Simulation summary

compound  symmetry  case  experiment  functional  result
LaRh2B2C  I4/mmm, No. 139  -  -  r²SCAN  near-Fermi-level density of states (DOS, window half-width ≈ 0.2 eV) 0.339 states/eV per atom
Ti4NbCo  P4/mmm, No. 123  applied [001]–[100] shear of +4.5%  -  PBEsol  near-Fermi-level density of states (DOS, window half-width ≈ 0.2 eV) 1.148 states/eV per atom; degree of spin polarisation around EF -0.42 %; highest spin moment of any atom 0.316 μB; strain energy Es 5.319 meV/atom; shear component of the stress tensor 2.351 GPa
SnPtS2Te2  P3m1, No. 156  -  -  LDA  near-Fermi-level density of states (DOS, window half-width ≈ 0.2 eV) 0.421 states/eV per atom
Ba2Pt2Zn  Immm  -  -  r2SCAN+D3(BJ)-ATM  near-Fermi-level density of states (DOS, window half-width ≈ 0.2 eV) 0.572 states/eV per atom
HfRuC  P-62m, No. 189  -  -  WC  near-Fermi-level density of states (DOS, window half-width ≈ 0.2 eV) 0.513 states/eV per atom
1T-MnSe2  P-3m1, No. 164  -  MnSe2 (pyrite, Pa-3): ordered moment 5 μB (for Mn)  LDA  near-Fermi-level density of states (DOS, window half-width ≈ 0.2 eV) 0.670 states/eV per atom; Fermi-surface average of vF 2.429 10⁵ m/s; degree of spin polarisation around EF -37.30 %; highest spin moment of any atom 2.776 μB
LaZn2Ge2  C2/m  -  -  PBEsol  near-Fermi-level density of states (DOS, window half-width ≈ 0.2 eV) 0.384 states/eV per atom; arithmetic mean of the Voigt and Reuss shear moduli 27.58 GPa; isotropic Young's modulus in the Voigt–Reuss–Hill (VRH) scheme 74.40 GPa; polarization-averaged intraband plasma energy 5.279 eV; ρ × λ (directional average) 13.25 10⁻¹⁶ Ω m²; polycrystalline Poisson's ratio ν (Hill average) 0.349
MgTi3N  Pm-3m, No. 221  -  -  PBEsol  near-Fermi-level density of states (DOS, window half-width ≈ 0.2 eV) 0.604 states/eV per atom; polarization-averaged intraband plasma energy 3.208 eV; ρ × λ (directional average) 14.91 10⁻¹⁶ Ω m²
AuCu2Sn  I-4m2, No. 119  -  -  mBEEF  near-Fermi-level density of states (DOS, window half-width ≈ 0.2 eV) 0.254 states/eV per atom
PbSi3C3Sn  Pm, No. 6  (001) in-plane biaxial strain of -1%  -  LDA  near-Fermi-level density of states (DOS, window half-width ≈ 0.2 eV) 0.258 states/eV per atom; strain energy Es 2.136 meV/atom; avg. in-plane stress (+ = tension) -2.328 GPa
CaNi4SiP2  P4/mmm, No. 123  -  -  MS-B86bl  near-Fermi-level density of states (DOS, window half-width ≈ 0.2 eV) 0.595 states/eV per atom
B2 CoFe  Pm-3m, No. 221  (111) in-plane biaxial strain of -3%  unstrained CoFe (CuZn type, Pm-3m): ordered moment 3 μB (for Fe, ordered state)  HSE06  near-Fermi-level density of states (DOS, window half-width ≈ 0.2 eV) 0.138 states/eV per atom; degree of spin polarisation around EF 59.53 %; highest spin moment of any atom 3.307 μB; strain energy Es 28.16 meV/atom; avg. in-plane stress (+ = tension) -13.47 GPa